We ran HISS on interstitial O at the interfaces of SiO<sub>2</sub> on both polar surfaces of Al<sub>0.25</sub>Ga<sub>0.75</sub>N (2.4 Å into the Al0.25Ga0.75N from interface 2, the N face, (000-1), of Al0.25Ga0.75N against SiO2, bonded to 2 Al + 2 Ga at charge +2, bonded to 2 Al + 1 Ga at charge -2) (remark: one site in one model; includes a wider rearrangement of the stack; the defect moves or rebonds away from this site; its depth differs with its charge; the same calculation in HSE06 missed its lab check) and found that its spacing of the (q/q−1) and (q+1/q) charge transition levels, U_eff = ε(q/q−1) − ε(q+1/q), at q = +1 is -0.21 eV and its spacing of the (q/q−1) and (q+1/q) charge transition levels, U_eff = ε(q/q−1) − ε(q+1/q), at q = 0 is 1.46 eV.
When the initial complex of TiH<sub>3</sub>I with AlH<sub>3</sub> on the gas-phase ligand-exchange pathway to TiH<sub>4</sub> + AlH<sub>2</sub>I (singlet) is calculated with ωB97M-V//ωB97X-D3(BJ) (remark: not checked against measurements), the H − H(separated reactants) at 298 K is -181.0 kJ/mol.
We ran rev-vdW-DF2 on the decomposition of surface-bound SiH<sub>2</sub>I<sub>2</sub> to surface-bound SiH<sub>2</sub>I and I on Si-terminated Mo<sub>3</sub>Si(110) bearing an I precoverage of 5.9 per nm² (1.35 nm² cell) (remark: this method missed its lab check on clean surfaces' barriers; any barrier to entering the layer is left out; only an estimate, as no saddle converged) and found that its E<sub>TS</sub> relative to the gas-phase reactant is 1.28 eV.
When an In atom (bonded to 5 O at 2.04 to 2.30 Å) in amorphous indium-gallium oxide (3:1 In:Ga) (defect-free, quenched sample 6) is calculated with HSE06 on r²SCAN geometries (remark: such values missed their lab check, which had only other elements; a learned potential made the glass), the ¹¹⁵In C_Q is -194 MHz.